Simulation summary

A surface Zr atom (bonded to 7 O, and to F of the adsorbate; 1.2 Å below the adsorbate-free surface's top heavy atom) beside intact adsorbed hexafluorobutadiene on hydroxylated monoclinic ZrO2 (-111) facet with 4.5 μ-OH groups per nm² (adsorbed at a surface density of 0.75 × 10¹⁴ per cm²) was studied in PBEsol ΔSCF on r2SCAN+rVV10 geometries (remark: its lab check passed, but had no case like this; less sure for a transition metal in a compound), where its ΔEB(Zr 3d5/2) relative to the substrate line equals 0.55 eV.
Within PBEsol ΔSCF on r2SCAN+rVV10 geometries, a Zr atom (in C9H24N3Zr; bonded to 3 N, and to 2 N of the surface) of the adsorbed product of the step N-H* + Zr(NEtMe)4 → N-Zr(NEtMe)3* + HNEtMe on β-Si3N4(0001) (6.0 NH2/nm², 6.0 NH/nm²) (adsorbed at a surface density of 0.67 × 10¹⁴ per cm²) (remark: not checked against measurements; the product may have lower forms; less sure for a transition metal in a compound) is found to have a core-level Zr 3d5/2 binding-energy shift (relative to Zr bonded to 4 N in gaseous Zr(NEtMe)4) of -0.89 eV.